First-principles data

| compound | system | method | remark | adsorption energy, with more negative values meaning stronger binding [eV] |
|---|---|---|---|---|
| chd adsorbed on Ru(0001) precovered with 1.9 (MeCp) per nm² | 1.59 nm² cell, chd: 1,3-cyclohexadiene | optB88-vdW//rev-vdW-DF2 | the same calculation in rev-vdW-DF2 missed its lab check on clean surfaces | -1.96 |